Relaxed structures from a DFT study of interstitial Si near the interface of SiO2 on Si(001) (model 3)

They can include metastable forms and reference structures, such as a clean host or a free molecule. Learned potentials proposed many of the starting structures, and made any amorphous part.

A periodic cell (H6O69Si134, charge +4), relaxed in r2SCAN:
209
Lattice="10.8886 0 0 0 10.8886 0 0.5359 0.1607 30.0152" pbc="T T T"
O 2.809 8.197 0.141
O 8.343 2.691 0.234
Si 1.656 7.099 0.537
Si 4.399 4.098 0.562
Si 3.94 9.312 0.566
Si 1.28 1.265 0.653
Si 7.26 1.552 0.706
Si 7.448 7.358 0.704
Si 9.132 9.084 0.677
Si 9.456 3.769 0.782
Si 2.826 5.41 1.814
Si 2.839 0.034 1.932
Si 8.321 5.507 1.929
Si 0.084 8.204 1.937
Si 5.581 8.19 1.897
Si 5.684 2.766 2.014
Si 0.075 2.612 2.144
Si 8.307 10.826 2.068
Si 4.226 6.753 3.218
Si 4.255 1.369 3.276
Si 1.491 4.104 3.279
Si 9.726 6.766 3.329
Si 1.486 9.542 3.292
Si 6.982 4.158 3.354
Si 6.829 9.557 3.36
Si 9.62 1.283 3.465
Si 2.923 2.785 4.613
Si 2.87 8.137 4.618
Si 8.233 8.101 4.615
Si 5.539 0.031 4.746
Si 8.288 2.741 4.74
Si 0.17 5.427 4.723
Si 5.566 5.464 4.701
Si 0.151 10.836 4.745
Si 1.565 1.423 6.016
Si 1.545 6.795 6.044
Si 9.583 9.432 6.038
Si 4.194 9.494 6.038
Si 6.909 1.398 6.083
Si 4.231 4.1 6.073
Si 9.67 4.084 6.074
Si 6.922 6.804 6.083
Si 8.304 5.436 7.437
Si 0.15 8.095 7.443
Si 5.565 8.176 7.443
Si 2.889 10.87 7.446
Si 5.574 2.739 7.464
Si 0.141 2.752 7.469
Si 2.876 5.446 7.455
Si 0.134 10.876 7.451
Si 8.248 10.894 7.458
Si 4.208 1.383 8.811
Si 1.524 4.082 8.831
Si 6.936 4.105 8.822
Si 4.241 6.799 8.832
Si 9.656 6.776 8.82
Si 6.905 9.53 8.835
Si 9.604 1.407 8.89
Si 1.538 9.461 8.873
Si 2.882 2.727 10.205
Si 5.604 5.447 10.211
Si 11.03 5.414 10.184
Si 8.286 8.142 10.154
Si 5.552 10.923 10.184
Si 8.236 2.784 10.279
Si 2.914 8.111 10.264
Si 11.023 10.871 10.253
Si 9.604 9.482 11.535
Si 1.529 1.371 11.561
Si 6.853 1.4 11.592
Si 4.247 4.093 11.571
Si 9.679 4.104 11.597
Si 1.489 6.753 11.559
Si 6.962 6.808 11.569
Si 4.205 9.592 11.571
Si 11.063 2.704 12.923
Si 2.908 5.445 12.936
Si 10.957 8.079 12.87
Si 5.592 8.213 12.869
Si 8.208 10.845 12.852
Si 5.556 2.78 13.038
Si 8.323 5.457 12.98
Si 2.854 10.92 12.992
Si 9.56 1.343 14.109
Si 4.261 6.9 14.247
Si 1.415 9.443 14.156
Si 1.55 4.08 14.278
Si 6.881 9.533 14.305
Si 4.192 1.42 14.421
Si 6.959 4.167 14.394
Si 9.66 6.798 14.383
Si 10.867 10.76 15.416
Si 8.374 2.692 15.603
Si 2.804 8.189 15.566
Si 11.09 5.394 15.659
Si 5.766 5.783 15.69
Si 8.25 8.191 15.688
Si 5.57 10.909 15.721
Si 3.041 2.977 15.807
O 1.046 0.922 16.073
Si 10.112 3.649 16.86
Si 4.209 4.652 16.94
Si 3.984 9.652 16.926
Si 7.242 1.163 16.985
Si 1.773 6.587 16.953
Si 9.389 9.767 16.986
Si 0.821 1.989 17.288
O 2.34 2.595 17.28
Si 6.907 7.138 17.316
O 3.002 5.628 17.458
O 8.326 10.914 17.465
H 3.065 10.59 17.628
O 5.015 4.026 18.184
H 9.711 4.031 18.223
O 1.065 7.244 18.244
O 6.722 2.008 18.262
O 9.987 9.008 18.287
Si 5.359 8.557 18.437
O 11.183 1.133 18.542
O 7.552 4.461 18.91
Si 6.304 3.416 18.951
O 9.553 6.448 18.955
Si 10.611 7.687 19.026
Si 7.992 6.013 19.187
O 5.965 9.847 19.247
O 4.749 7.515 19.536
Si 10.923 1.203 20.153
O 5.839 3.138 20.442
O 9.332 1.148 20.496
O 11.029 8.118 20.512
O 0.682 2.596 20.605
O 4.671 0.796 20.784
O 7.716 6.318 20.752
Si 5.649 10.406 20.76
O 0.716 10.757 20.776
O 3.252 2.958 21.03
Si 4.54 7.658 21.159
Si 4.706 2.339 21.284
O 1.575 4.959 21.379
O 7.05 10.867 21.378
Si 1.763 3.34 21.55
O 3.013 7.259 21.48
O 4.916 9.189 21.545
Si 10.949 9.437 21.464
Si 8.602 0.251 21.651
O 9.372 9.718 21.713
O 5.498 6.655 21.97
Si 6.99 6.093 22.202
Si 2.316 6.055 22.312
O 6.982 4.535 22.651
O 5.205 2.506 22.814
O 0.82 9.157 22.848
O 1.455 2.807 23.039
O 8.737 1.014 23.057
O 3.472 5.226 23.089
O 1.349 6.662 23.446
O 7.676 6.963 23.376
Si 6.203 3.492 23.633
H 1.919 3.192 23.789
Si 0.665 8.02 23.985
O 10.012 7.699 24.235
Si 8.081 1.208 24.511
O 7.2 2.566 24.503
Si 3.909 5.114 24.629
O 5.338 4.377 24.679
Si 8.575 7.196 24.697
O 7.185 10.784 24.895
O 2.744 4.186 25.286
O 4.011 6.567 25.321
O 1.316 8.534 25.358
O 8.703 5.785 25.509
O 9.301 1.397 25.56
O 7.967 8.342 25.678
O 5.442 8.811 25.687
H 2.792 10.565 25.784
Si 6.89 9.531 25.88
O 0.748 2.672 26.141
Si 4.54 7.656 26.392
Si 2.147 9.413 26.421
Si 10.153 2.222 26.637
Si 2.03 3.547 26.574
O 9.361 3.594 27.012
Si 8.957 5.167 26.974
O 3.274 8.414 27.068
O 3.104 2.595 27.324
O 5.281 4.141 27.412
O 6.935 10.152 27.398
O 5.402 6.831 27.513
O 1.638 4.764 27.567
O 1.144 9.967 27.585
O 5.386 1.44 27.714
O 10.165 6.018 27.693
O 7.605 5.341 27.847
O 10.373 1.204 27.903
Si 4.56 2.801 27.969
Si 6.017 5.441 28.057
Si 6.162 0.215 28.429
Si 0.58 5.52 28.501
Si 11.03 10.762 28.548
O 9.907 9.725 29.142
O 1.371 6.729 29.252
H 7.691 7.275 29.292
O 5.104 10.196 29.278
O 7.221 0.895 29.457
O 4.406 3.078 29.58
O 10.952 4.46 29.617
H 2.328 2.342 29.651
O 5.749 5.36 29.684
O 0.903 0.294 29.934

A periodic cell (H6O69Si134, charge +4), relaxed in r2SCAN:
209
Lattice="10.8886 0 0 0 10.8886 0 0.5359 0.1607 30.0152" pbc="T T T"
O 2.819 8.195 0.146
O 8.346 2.697 0.236
Si 4.402 4.099 0.549
Si 1.658 7.1 0.525
Si 1.282 1.263 0.631
Si 3.947 9.318 0.563
Si 7.264 1.553 0.692
Si 7.444 7.356 0.689
Si 9.125 9.084 0.655
Si 9.463 3.777 0.773
Si 2.83 5.409 1.824
Si 2.835 0.038 1.929
Si 8.323 5.517 1.932
Si 0.081 8.213 1.931
Si 5.592 8.196 1.906
Si 5.677 2.759 2.015
Si 0.088 2.618 2.132
Si 8.315 10.83 2.069
Si 4.226 6.764 3.211
Si 4.24 1.376 3.28
Si 1.502 4.09 3.286
Si 6.985 4.154 3.337
Si 9.717 6.791 3.332
Si 1.462 9.565 3.282
Si 6.851 9.553 3.368
Si 9.647 1.278 3.45
Si 2.853 8.15 4.61
Si 5.539 0.033 4.734
Si 2.878 2.737 4.662
Si 8.304 2.74 4.73
Si 0.173 5.44 4.706
Si 5.565 5.464 4.69
Si 8.287 8.159 4.672
Si 0.154 10.845 4.782
Si 1.53 1.365 6.045
Si 4.218 4.097 6.044
Si 1.53 6.809 6.038
Si 6.946 6.8 6.045
Si 4.169 9.52 6.024
Si 6.915 1.398 6.065
Si 9.684 4.093 6.059
Si 9.653 9.483 6.072
Si 0.197 2.757 7.4
Si 5.574 2.752 7.437
Si 8.31 5.439 7.429
Si 2.871 5.453 7.439
Si 0.151 8.139 7.425
Si 5.515 8.126 7.374
Si 2.849 10.88 7.437
Si 8.294 10.898 7.402
Si 6.87 9.497 8.739
Si 4.199 1.394 8.763
Si 9.704 1.405 8.77
Si 1.525 4.087 8.808
Si 6.933 4.106 8.798
Si 4.214 6.805 8.828
Si 9.694 6.778 8.781
Si 1.491 9.506 8.789
Si 8.292 8.11 10.134
Si 2.882 2.728 10.182
Si 8.302 2.78 10.202
Si 11.036 5.418 10.169
Si 5.6 5.456 10.19
Si 2.85 8.179 10.189
Si 5.507 10.927 10.162
Si 11.064 10.876 10.191
Si 8.245 10.902 10.273
Si 1.533 1.366 11.548
Si 1.525 6.748 11.532
Si 6.817 1.466 11.616
Si 4.24 4.1 11.555
Si 9.695 4.1 11.588
Si 6.958 6.803 11.571
Si 9.696 9.428 11.567
Si 4.188 9.573 11.559
Si 11.077 2.715 12.904
Si 2.914 5.442 12.94
Si 11.029 8.005 12.927
Si 5.578 8.21 12.855
Si 8.214 10.835 12.901
Si 8.325 5.45 12.968
Si 2.856 10.923 12.984
Si 5.506 2.845 13.093
Si 9.606 1.341 14.108
Si 4.278 6.886 14.249
Si 1.446 9.439 14.173
Si 1.567 4.06 14.282
Si 6.866 9.5 14.314
Si 4.186 1.405 14.434
Si 6.976 4.181 14.414
Si 9.659 6.77 14.399
Si 10.885 10.75 15.429
Si 8.382 2.68 15.592
Si 2.821 8.172 15.571
Si 11.105 5.377 15.664
Si 5.766 5.782 15.713
Si 8.277 8.199 15.696
Si 5.579 10.907 15.725
Si 3.051 2.976 15.824
O 1.064 0.934 16.054
Si 10.118 3.634 16.857
Si 4.224 4.636 16.939
Si 3.995 9.641 16.93
Si 7.262 1.153 16.983
Si 1.789 6.571 16.958
Si 9.418 9.767 16.978
Si 0.829 1.979 17.284
O 2.343 2.588 17.292
Si 6.923 7.142 17.306
O 3.012 5.612 17.464
O 8.344 10.908 17.463
H 3.07 10.585 17.615
O 5.022 4.011 18.192
H 9.7 4.011 18.216
O 1.079 7.236 18.245
O 6.743 2.005 18.254
O 9.996 8.995 18.282
Si 5.379 8.555 18.434
O 11.187 1.111 18.528
Si 6.319 3.41 18.947
O 7.564 4.459 18.905
O 9.569 6.434 18.953
Si 10.621 7.678 19.023
Si 8.003 6.012 19.178
O 5.979 9.848 19.246
O 4.769 7.512 19.532
Si 10.935 1.195 20.141
O 5.867 3.123 20.441
O 9.346 1.147 20.492
O 11.035 8.111 20.51
O 0.704 2.589 20.578
O 7.723 6.318 20.742
O 4.68 0.792 20.787
Si 5.66 10.404 20.759
O 0.728 10.75 20.768
O 3.272 2.964 21.011
Si 4.553 7.656 21.153
Si 4.721 2.338 21.277
O 1.585 4.956 21.361
O 7.062 10.866 21.375
Si 1.779 3.337 21.527
O 3.024 7.258 21.468
O 4.929 9.186 21.543
Si 10.959 9.433 21.457
Si 8.613 0.252 21.647
O 9.384 9.719 21.713
O 5.507 6.653 21.969
Si 7.001 6.094 22.193
Si 2.324 6.053 22.297
O 6.995 4.537 22.647
O 5.209 2.512 22.81
O 0.832 9.155 22.841
O 1.471 2.801 23.014
O 8.745 1.019 23.052
O 3.479 5.226 23.077
O 1.353 6.658 23.43
O 7.69 6.967 23.364
Si 6.21 3.497 23.626
H 1.936 3.184 23.765
Si 0.677 8.016 23.976
O 10.024 7.702 24.236
Si 8.084 1.21 24.503
O 7.204 2.568 24.499
Si 3.914 5.117 24.616
O 5.346 4.386 24.672
Si 8.585 7.198 24.687
O 7.189 10.786 24.885
O 2.75 4.186 25.272
O 4.008 6.569 25.313
O 1.336 8.527 25.347
O 8.707 5.785 25.497
O 9.302 1.397 25.556
O 7.975 8.344 25.668
O 5.449 8.808 25.675
H 2.794 10.569 25.782
Si 6.895 9.531 25.868
O 0.753 2.67 26.123
Si 4.545 7.656 26.381
Si 2.155 9.412 26.414
Si 10.159 2.224 26.626
Si 2.033 3.547 26.557
O 9.373 3.599 27.003
Si 8.964 5.171 26.961
O 3.285 8.419 27.065
O 3.107 2.596 27.309
O 5.289 4.138 27.402
O 6.937 10.152 27.386
O 5.407 6.827 27.501
O 1.637 4.761 27.551
O 1.146 9.961 27.576
O 5.383 1.437 27.707
O 10.17 6.028 27.677
O 7.611 5.341 27.834
O 10.382 1.207 27.893
Si 4.561 2.802 27.958
Si 6.024 5.439 28.044
Si 6.166 0.215 28.418
Si 0.584 5.525 28.484
Si 11.031 10.76 28.536
O 9.9 9.726 29.122
O 1.386 6.729 29.234
H 7.679 7.271 29.281
O 5.115 10.195 29.274
O 7.229 0.903 29.438
H 2.323 2.325 29.612
O 4.399 3.084 29.568
O 10.947 4.473 29.603
O 5.757 5.357 29.672
O 0.897 0.287 29.926

A periodic cell (H6O69Si134, charge +1, net moment 1 μB), relaxed in r2SCAN:
209
Lattice="10.8886 0 0 0 10.8886 0 0.5359 0.1607 30.0152" pbc="T T T"
O 2.817 8.186 0.134
O 8.329 2.697 0.222
Si 4.396 4.106 0.609
Si 1.659 7.098 0.578
Si 3.936 9.31 0.599
Si 1.285 1.278 0.69
Si 7.254 1.558 0.742
Si 7.451 7.373 0.739
Si 9.138 9.095 0.716
Si 9.441 3.769 0.803
Si 2.82 5.41 1.827
Si 2.835 0.032 1.939
Si 8.327 5.514 1.933
Si 0.093 8.209 1.937
Si 5.579 8.204 1.919
Si 5.682 2.769 2.023
Si 8.3 10.839 2.072
Si 0.05 2.616 2.152
Si 4.223 6.76 3.241
Si 4.235 1.383 3.291
Si 1.492 4.085 3.298
Si 9.718 6.788 3.339
Si 1.462 9.565 3.316
Si 6.987 4.163 3.366
Si 6.841 9.559 3.386
Si 9.634 1.262 3.49
Si 2.854 8.154 4.613
Si 5.523 0.034 4.735
Si 2.874 2.74 4.658
Si 8.296 2.738 4.726
Si 0.17 5.444 4.704
Si 5.564 5.463 4.697
Si 8.279 8.151 4.658
Si 0.151 10.844 4.785
Si 1.533 1.362 6.047
Si 1.526 6.816 6.047
Si 4.175 9.511 6.045
Si 6.901 1.4 6.063
Si 4.214 4.096 6.056
Si 9.675 4.096 6.057
Si 6.932 6.813 6.06
Si 9.641 9.475 6.065
Si 5.558 2.74 7.435
Si 0.222 2.788 7.375
Si 8.298 5.438 7.416
Si 2.879 5.47 7.432
Si 11.015 8.136 7.417
Si 5.572 8.186 7.409
Si 2.841 10.878 7.43
Si 8.286 10.896 7.367
Si 9.71 1.411 8.67
Si 4.19 1.378 8.773
Si 1.533 4.104 8.81
Si 6.923 4.097 8.794
Si 4.233 6.83 8.81
Si 9.675 6.772 8.784
Si 1.472 9.504 8.784
Si 6.931 9.568 8.802
Si 8.294 8.124 10.123
Si 2.874 2.728 10.169
Si 8.301 2.768 10.207
Si 11.028 5.423 10.155
Si 5.592 5.46 10.171
Si 2.846 8.18 10.166
Si 5.52 10.937 10.156
Si 11.034 10.883 10.191
Si 8.496 0.276 10.414
Si 1.519 1.367 11.537
Si 4.231 4.105 11.542
Si 1.527 6.749 11.518
Si 6.957 6.806 11.546
Si 4.181 9.582 11.534
Si 6.756 1.461 11.626
Si 9.692 4.098 11.576
Si 9.68 9.384 11.569
Si 5.574 8.217 12.822
Si 11.068 2.716 12.885
Si 2.913 5.45 12.916
Si 8.315 5.454 12.94
Si 11.032 8 12.904
Si 8.224 10.857 12.869
Si 2.848 10.921 12.96
Si 5.488 2.855 13.074
Si 9.609 1.337 14.1
Si 4.282 6.895 14.227
Si 1.442 9.434 14.159
Si 1.569 4.059 14.258
Si 6.867 9.509 14.284
Si 4.177 1.403 14.419
Si 6.97 4.183 14.393
Si 9.655 6.767 14.376
Si 10.882 10.75 15.408
Si 8.375 2.681 15.565
Si 11.103 5.379 15.632
Si 2.823 8.177 15.55
Si 5.762 5.78 15.688
Si 8.267 8.196 15.665
Si 5.575 10.905 15.7
Si 3.044 2.975 15.797
O 1.07 0.897 16.088
Si 10.112 3.635 16.824
Si 4.219 4.634 16.901
Si 1.79 6.568 16.923
Si 3.998 9.638 16.919
Si 9.406 9.762 16.937
Si 7.261 1.151 16.952
Si 0.822 1.991 17.264
O 2.333 2.602 17.281
Si 6.916 7.144 17.283
O 3.01 5.61 17.451
O 8.341 10.907 17.453
H 3.079 10.571 17.628
O 6.743 1.999 18.242
O 5.014 4.012 18.172
H 9.708 4.012 18.189
O 1.075 7.224 18.225
O 9.988 8.996 18.26
Si 5.381 8.55 18.41
O 11.191 1.163 18.549
Si 6.311 3.408 18.915
O 7.557 4.457 18.91
O 9.562 6.434 18.955
Si 10.616 7.677 18.984
Si 7.988 6.019 19.151
O 5.993 9.83 19.255
O 4.77 7.517 19.535
Si 10.921 1.21 20.145
O 5.853 3.122 20.416
O 9.331 1.154 20.501
O 11.034 8.112 20.479
O 0.677 2.588 20.649
O 7.718 6.318 20.732
Si 5.655 10.399 20.747
O 4.671 0.787 20.776
O 0.707 10.755 20.765
O 3.26 2.954 21.016
Si 4.557 7.659 21.146
Si 4.719 2.336 21.256
O 1.587 4.954 21.388
Si 10.94 9.425 21.427
O 7.044 10.878 21.39
O 3.03 7.255 21.479
O 4.92 9.192 21.548
Si 8.601 0.244 21.644
Si 1.78 3.336 21.559
O 9.362 9.704 21.68
O 5.511 6.665 21.977
Si 7.006 6.098 22.183
Si 2.328 6.057 22.313
O 6.988 4.539 22.639
O 5.21 2.51 22.791
O 0.805 9.152 22.818
O 8.755 0.984 23.061
O 1.506 2.812 23.058
O 3.478 5.231 23.099
O 1.347 6.67 23.433
O 7.703 6.957 23.363
Si 6.208 3.493 23.615
H 1.959 3.216 23.805
Si 0.669 8.031 23.973
O 10.02 7.712 24.249
Si 8.091 1.202 24.51
O 7.21 2.56 24.47
Si 3.916 5.112 24.64
O 5.343 4.368 24.668
Si 8.58 7.2 24.701
O 7.186 10.788 24.9
O 2.746 4.19 25.293
O 4.026 6.568 25.321
O 1.347 8.562 25.321
O 9.312 1.41 25.547
O 8.709 5.793 25.512
O 7.962 8.352 25.667
O 5.441 8.813 25.698
H 2.808 10.574 25.816
Si 6.885 9.541 25.902
O 0.753 2.68 26.145
Si 4.543 7.653 26.409
Si 2.146 9.421 26.433
Si 10.158 2.225 26.646
Si 2.033 3.555 26.595
O 9.358 3.599 26.992
Si 8.965 5.175 26.986
O 3.264 8.404 27.063
O 3.114 2.603 27.323
O 5.288 4.141 27.411
O 6.93 10.168 27.404
O 5.406 6.823 27.515
O 1.635 4.776 27.567
O 1.113 9.96 27.561
O 5.375 1.436 27.725
O 10.18 6.022 27.683
O 7.604 5.347 27.836
O 10.368 1.194 27.888
Si 4.565 2.806 27.997
Si 6.019 5.435 28.084
Si 6.155 0.218 28.466
Si 0.581 5.522 28.532
Si 11.026 10.76 28.568
O 9.909 9.733 29.159
O 1.377 6.722 29.269
H 7.696 7.299 29.323
O 5.101 10.18 29.281
O 7.217 0.91 29.465
O 4.406 3.098 29.589
O 10.925 4.441 29.598
H 2.333 2.366 29.695
O 5.752 5.355 29.693
O 0.939 0.313 29.903

A periodic cell (H6O69Si134, charge +1, net moment 1 μB), relaxed in r2SCAN:
209
Lattice="10.8886 0 0 0 10.8886 0 0.5359 0.1607 30.0152" pbc="T T T"
O 2.815 8.196 0.139
O 8.327 2.705 0.23
Si 4.403 4.11 0.602
Si 1.658 7.103 0.577
Si 3.935 9.319 0.602
Si 1.286 1.282 0.689
Si 7.254 1.563 0.745
Si 7.451 7.374 0.741
Si 9.136 9.092 0.711
Si 9.442 3.776 0.81
Si 2.822 5.411 1.817
Si 2.832 0.037 1.947
Si 8.326 5.521 1.945
Si 0.086 8.208 1.939
Si 5.58 8.211 1.919
Si 5.68 2.777 2.027
Si 8.303 10.837 2.067
Si 0.051 2.618 2.154
Si 4.22 6.765 3.229
Si 4.229 1.397 3.296
Si 1.501 4.086 3.291
Si 1.445 9.572 3.314
Si 6.989 4.166 3.372
Si 9.717 6.789 3.354
Si 6.841 9.566 3.387
Si 9.636 1.254 3.487
Si 2.834 8.147 4.592
Si 5.543 0.065 4.73
Si 2.859 2.739 4.673
Si 8.29 2.722 4.719
Si 0.187 5.441 4.701
Si 5.541 5.455 4.687
Si 8.297 8.183 4.673
Si 0.146 10.845 4.8
Si 9.764 3.997 6.021
Si 6.915 6.81 6.03
Si 4.098 9.593 5.979
Si 1.507 1.375 6.073
Si 6.924 1.396 6.099
Si 4.21 4.094 6.061
Si 1.523 6.822 6.052
Si 9.639 9.502 6.111
Si 5.554 2.744 7.436
Si 2.856 5.448 7.425
Si 8.432 5.383 7.374
Si 0.149 8.155 7.429
Si 5.502 8.326 7.383
Si 2.825 10.904 7.442
Si 8.299 10.917 7.444
Si 0.166 2.697 7.469
Si 6.653 6.542 8.495
Si 4.202 1.376 8.789
Si 9.664 1.359 8.841
Si 1.513 4.082 8.813
Si 6.944 4.056 8.808
Si 4.178 6.817 8.817
Si 9.72 6.779 8.802
Si 1.472 9.535 8.81
Si 6.91 9.602 8.818
Si 8.262 8.125 10.107
Si 5.545 0.07 10.177
Si 2.851 2.704 10.171
Si 8.32 2.728 10.221
Si 11.053 5.42 10.179
Si 2.836 8.215 10.202
Si 11.008 10.865 10.195
Si 5.547 5.4 10.319
Si 1.506 1.34 11.538
Si 1.51 6.778 11.54
Si 9.612 9.479 11.507
Si 4.203 9.601 11.547
Si 6.884 1.406 11.57
Si 4.177 4.015 11.625
Si 9.693 4.097 11.573
Si 6.968 6.813 11.604
Si 10.961 8.088 12.849
Si 8.218 10.841 12.825
Si 11.062 2.705 12.889
Si 2.894 5.462 12.938
Si 5.578 8.235 12.856
Si 5.579 2.757 13.037
Si 8.34 5.447 12.967
Si 2.852 10.924 12.973
Si 9.595 1.31 14.091
Si 1.433 9.43 14.149
Si 4.286 6.891 14.239
Si 1.556 4.053 14.267
Si 6.897 9.533 14.287
Si 4.204 1.4 14.418
Si 6.975 4.16 14.384
Si 9.677 6.796 14.367
Si 10.889 10.752 15.408
Si 2.813 8.173 15.547
Si 8.384 2.671 15.565
Si 11.101 5.388 15.635
Si 5.773 5.765 15.685
Si 8.274 8.201 15.669
Si 5.585 10.899 15.713
Si 3.054 2.975 15.789
O 1.076 0.903 16.084
Si 10.115 3.639 16.824
Si 4.225 4.631 16.901
Si 1.795 6.563 16.927
Si 3.999 9.629 16.916
Si 9.418 9.762 16.942
Si 7.27 1.148 16.962
Si 0.831 1.997 17.258
O 2.346 2.6 17.275
Si 6.923 7.138 17.28
O 3.021 5.611 17.453
O 8.354 10.907 17.464
H 3.086 10.566 17.627
O 5.019 4.004 18.17
H 9.71 4.008 18.191
O 1.083 7.216 18.233
O 6.754 1.994 18.256
O 10 8.995 18.266
Si 5.381 8.539 18.406
O 11.2 1.169 18.546
Si 6.316 3.405 18.918
O 7.56 4.456 18.917
O 9.566 6.433 18.962
Si 10.623 7.674 18.988
Si 7.991 6.019 19.15
O 5.989 9.823 19.249
O 4.775 7.509 19.538
Si 10.926 1.21 20.14
O 5.853 3.126 20.42
O 9.336 1.153 20.497
O 11.041 8.11 20.485
O 0.678 2.588 20.652
O 7.716 6.321 20.732
Si 5.658 10.396 20.739
O 4.676 0.787 20.774
O 0.712 10.756 20.761
O 3.261 2.951 21.024
Si 4.56 7.659 21.147
Si 4.722 2.334 21.257
O 1.589 4.954 21.39
Si 10.946 9.426 21.425
O 7.048 10.873 21.381
O 3.032 7.257 21.482
O 4.923 9.192 21.547
Si 8.604 0.243 21.638
Si 1.78 3.335 21.561
O 9.368 9.705 21.681
O 5.511 6.666 21.985
Si 7.008 6.1 22.182
Si 2.329 6.059 22.313
O 6.991 4.542 22.642
O 5.214 2.507 22.792
O 0.81 9.158 22.819
O 8.751 0.985 23.057
O 1.5 2.816 23.062
O 3.477 5.231 23.101
O 1.349 6.672 23.434
O 7.708 6.96 23.362
Si 6.21 3.493 23.614
H 1.957 3.22 23.807
Si 0.673 8.036 23.972
O 10.024 7.72 24.253
Si 8.094 1.205 24.507
O 7.213 2.562 24.473
Si 3.92 5.115 24.64
O 5.344 4.367 24.668
Si 8.584 7.203 24.699
O 7.191 10.791 24.907
O 2.749 4.199 25.3
O 4.032 6.572 25.319
O 1.351 8.566 25.322
O 9.318 1.413 25.543
O 8.716 5.795 25.509
O 7.963 8.351 25.669
O 5.444 8.819 25.701
H 2.819 10.575 25.82
Si 6.89 9.543 25.904
O 0.759 2.681 26.148
Si 4.547 7.656 26.407
Si 2.152 9.422 26.433
Si 10.162 2.226 26.643
Si 2.037 3.557 26.598
O 9.364 3.6 26.992
Si 8.971 5.177 26.981
O 3.268 8.403 27.065
O 3.12 2.604 27.325
O 5.294 4.143 27.409
O 6.934 10.166 27.41
O 5.411 6.826 27.513
O 1.638 4.772 27.579
O 1.121 9.964 27.564
O 5.381 1.437 27.721
O 10.184 6.024 27.68
O 7.61 5.349 27.832
O 10.37 1.195 27.888
Si 4.572 2.808 27.994
Si 6.025 5.438 28.079
Si 6.158 0.221 28.466
Si 0.582 5.526 28.533
Si 11.03 10.762 28.566
O 9.914 9.732 29.156
O 1.378 6.73 29.267
H 7.69 7.289 29.328
O 5.101 10.189 29.287
O 7.217 0.917 29.467
O 4.418 3.097 29.587
O 10.923 4.455 29.608
H 2.337 2.369 29.694
O 5.76 5.358 29.689
O 0.938 0.316 29.905
